r2SCAN gives aluminium arsenate (space group No. 4) a relative energy vs. C2221 ordering of 192.7 meV/atom.
r2SCAN gives Ga2AlN3 (space group No. 21) a relative energy vs. C2221 ordering of 0.911 meV/atom.
HSE06 gives LaRuIrAsP (space group No. 44) (remark: doubtful: it includes the strain energy of another functional's geometry) a relative energy vs. C2221 ordering of -5.099 meV/atom.